First-principles data

compound  space group  case  functional  remark  result
rhombohedral Mg$_{2}$ScTaO$_{6}$  R3  titanium-for-scandium substitution (TiSc), substituted fraction x = 1/4  PBEsol+SOC  -  net spin magnetization integrated over the cell 0.991 Bohr magnetons; largest atomic spin magnetic moment 0.711 Bohr magnetons; magnitude of the largest atomic orbital magnetic moment 0.012 Bohr magnetons
TiW$_{2}$NbO$_{8}$  -  slab cut parallel to the (010) plane, thickness: approx. 10 Å, indexing: ordered cell, substitution: S for outermost O  optPBE-vdW  -  workfunction 5.03 eV
rhombohedral ZrSe$_{2}$  R$\bar{3}$m  nanosheet, 1-layer  r²SCAN+D3(BJ)  -  cleaving energy 0.32 J m⁻²
rhombohedral InGa$_{7}$P$_{8}$  R3m  antimony-for-phosphorus substitution (SbP) (site 8 of 8), substituted fraction x = 1/24  r2SCAN  -  calculated largest E$_{g}$ near the Fermi energy 1.506 eV; calculated HOMO-LUMO energy gap ΔE$_{HL}$ 1.506 eV
trigonal RhPd  P3m1  (11$\bar{2}$0) facet, film 6.8 angstroms in thickness  r2SCAN  doubtful  average DOS within approximately ±0.2 eV of the Fermi level 1.702 states/eV per atom
tetragonal AgHg$_{2}$AlS$_{4}$  I$\bar{4}$2m  cadmium-for-silver substitution (CdAg), substituted fraction x = 1/5  HSE06  doubtful: it includes the strain energy of another functional's geometry  substitutional energy 0.24 eV
stannite Cu$_{2}$CdSnSe$_{4}$  I$\bar{4}$2m  carbon-for-selenium substitution (CSe), substituted fraction x = 1/16  r2SCAN  -  substitutional energy 4.23 eV
Ni2AuSn4  R-3m  neutral Sn-on-Ni antisite, 28-atom cell, from the pure elements  HSE06  doubtful: it includes the strain energy of another functional's geometry  defect formation energy 2.51 eV
cubic TiMo$_{2}$Al  F$\bar{4}$3m  (110) facet, film 11.0 angstroms in thickness  HSE06  -  workfunction 4.54 eV
triclinic Cu$_{4}$In$_{4}$TeSe$_{3}$S$_{4}$  P1  -  r2SCAN  -  formation energy from the elements -0.53 eV/atom
tetragonal AgIn$_{4}$  I4/mmm  (110) facet, film 4.6 angstroms in thickness  r2SCAN  doubtful  average DOS within approximately ±0.2 eV of the Fermi level 0.478 states/eV per atom
hexagonal InVSe$_{2}$  P$\bar{6}$m2  -  PET-OMAD-S (machine-learned potential)  -  formation energy from the elements -0.63 eV/atom